orthorhombic Mn2FeGa3(010) (Cmce) | r2SCAN | work function φ: 4.6 eV